DFT results

La2Pd3NiAl2 (P3m1) | PBEsol+DMFT | largest long-lived d-shell local moment in the paramagnetic state: 0.062 μB | max. instantaneous d moment: 0.994 μB | quasiparticle mass enhancement: 1.066
Ba2TiMn3As4O2 (Fmmm) | PBEsol+DMFT (remark: not the ground state) | largest long-lived d-shell local moment in the paramagnetic state: 3.565 μB | max. instantaneous d moment: 3.749 μB
NaRhF6 (R-3, rhombohedral), -2.4% equibiaxial strain in (0001) | PBEsol+DMFT | largest long-lived d-shell local moment in the paramagnetic state: 1.677 μB | max. instantaneous d moment: 2.037 μB
titanium(IV) oxide(B) | PBEsol+DMFT | largest long-lived d-shell local moment in the paramagnetic state: 0.026 μB | max. instantaneous d moment: 1.173 μB
barium nickel trioxide (BaNiO3) (P6_3mc, hexagonal), -3% axial strain in the [11-20] direction | PBEsol+DMFT | largest long-lived d-shell local moment in the paramagnetic state: 0.000 μB | max. instantaneous d moment: 1.181 μB
LuMn2Sb2 (P-3m1, trigonal) | PBEsol+DMFT | largest long-lived d-shell local moment in the paramagnetic state: 3.561 μB | max. instantaneous d moment: 3.692 μB
In4Co4BiSb3 (P-43m, cubic), uniaxially strained by +2% along [110], zero transverse strain | PBEsol+DMFT | largest long-lived d-shell local moment in the paramagnetic state: 0.187 μB | max. instantaneous d moment: 1.363 μB | quasiparticle mass enhancement: 1.318
VSTe (P-6m2, hexagonal) | PBEsol+DMFT | largest long-lived d-shell local moment in the paramagnetic state: 0.756 μB | max. instantaneous d moment: 2.008 μB | quasiparticle mass enhancement: 1.598
BaMn2Bi2 (I4/mmm, tetragonal), at a pressure of 1 GPa | PBEsol+DMFT | largest long-lived d-shell local moment in the paramagnetic state: 4.701 μB | max. instantaneous d moment: 4.735 μB
La2Rh2Ag (P2/m, monoclinic) | PBEsol+DMFT | largest long-lived d-shell local moment in the paramagnetic state: 0.052 μB | max. instantaneous d moment: 1.180 μB | quasiparticle mass enhancement: 1.057
Zr2PdZn3In2 (P-4m2, tetragonal) | PBEsol+DMFT | largest long-lived d-shell local moment in the paramagnetic state: 0.000 μB | max. instantaneous d moment: 0.719 μB | quasiparticle mass enhancement: 1.002
La3RuZn2 (P4/mmm, tetragonal) | PBEsol+DMFT | largest long-lived d-shell local moment in the paramagnetic state: 0.190 μB | max. instantaneous d moment: 1.506 μB | quasiparticle mass enhancement: 1.062
PtPdAgIn (Cmm2, orthorhombic) | PBEsol+DMFT | largest long-lived d-shell local moment in the paramagnetic state: 0.008 μB | max. instantaneous d moment: 0.628 μB | quasiparticle mass enhancement: 1.006
Mn4BC (I422, tetragonal) | PBEsol+DMFT | largest long-lived d-shell local moment in the paramagnetic state: 0.462 μB | max. instantaneous d moment: 2.000 μB | quasiparticle mass enhancement: 1.562
NbCrN (P4/nmm) | PBEsol+DMFT | largest long-lived d-shell local moment in the paramagnetic state: 0.116 μB | max. instantaneous d moment: 1.917 μB | quasiparticle mass enhancement: 1.223
3R-moly disulfide (R3m, rhombohedral) | PBEsol+DMFT | largest long-lived d-shell local moment in the paramagnetic state: 0.000 μB | max. instantaneous d moment: 1.718 μB
V2H (I41/amd) | PBEsol+DMFT | largest long-lived d-shell local moment in the paramagnetic state: 0.185 μB | max. instantaneous d moment: 1.852 μB | quasiparticle mass enhancement: 1.280
Ba2CuO2F2 (I4/mmm, tetragonal) | PBEsol+DMFT | largest long-lived d-shell local moment in the paramagnetic state: 0.779 μB | max. instantaneous d moment: 0.910 μB
Ag2ZnVTe4 (I-4, tetragonal) | PBEsol+DMFT | largest long-lived d-shell local moment in the paramagnetic state: 1.444 μB | max. instantaneous d moment: 2.260 μB | quasiparticle mass enhancement: 2.526
Sc4MoAl3 (I4/mmm, tetragonal) | PBEsol+DMFT | largest long-lived d-shell local moment in the paramagnetic state: 0.087 μB | max. instantaneous d moment: 1.670 μB | quasiparticle mass enhancement: 1.031
CsCl-type cobalt monosilicide | PBEsol+DMFT | largest long-lived d-shell local moment in the paramagnetic state: 0.250 μB | max. instantaneous d moment: 1.313 μB | quasiparticle mass enhancement: 1.442
half-Heusler ZrPdSn | PBEsol+DMFT | largest long-lived d-shell local moment in the paramagnetic state: 0.006 μB | max. instantaneous d moment: 0.806 μB
RuPt3 (Pm-3m, cubic) | PBEsol+DMFT | largest long-lived d-shell local moment in the paramagnetic state: 0.379 μB | max. instantaneous d moment: 1.651 μB | quasiparticle mass enhancement: 1.141
NbAg4 (I4/m, tetragonal), -1% equibiaxial strain in (001) | PBEsol+DMFT | largest long-lived d-shell local moment in the paramagnetic state: 0.803 μB | max. instantaneous d moment: 2.009 μB | quasiparticle mass enhancement: 1.480